{"compound": "reaction RuCl2Br2(g) → RuClBr2(g) + Cl(g)", "method": "PBE0-D3(BJ)//ωB97X-D3(BJ)", "remark": "not checked against measurements", "0 K bond dissociation energy [eV]": 2.48}
{"compound": "Li-Ir-In compound Li2IrIn", "space_group": "F-43m", "system": "r2SCAN-optimized geometry", "method": "HSE06 + Boltzmann transport with a constant mean free path", "remark": "the same calculation in r2SCAN missed its lab check; the mean Hall coefficient's sign depends on the scattering that is assumed", "normal Hall coefficient at 295 K (low field, negative for n-type conduction) [×10⁻¹⁰ m³/C]": -0.494}
{"compound": "single Co atom on freestanding 1T-PtS2 monolayer with two S vacancies at nearest sites on opposite faces", "method": "RPBE on r2SCAN+rVV10 geometries", "remark": "the same calculation in r2SCAN+rVV10 missed its lab check; the empty opening is metastable; a lower state that displaces an atom of the sheet isn't counted", "E_sheet + E_free atom − E_sheet+atom at the most stable site [eV]": 3.24, "energy relative to an adatom on the pristine sheet at its deepest site [eV]": -1.51}
{"compound": "gaseous SnH(OMe)", "system": "name: hydrido(methoxo)tin", "method": "ωB97M-V//ωB97X-D3(BJ)", "Sn(5p) character of the attached electron's orbital at the anion's equilibrium geometry [%]": 93, "O(2p) character of the attached electron's orbital at the anion's equilibrium geometry [%]": 5, "r_rms of the extra electron's orbital in the relaxed anion [Å]": 2.2}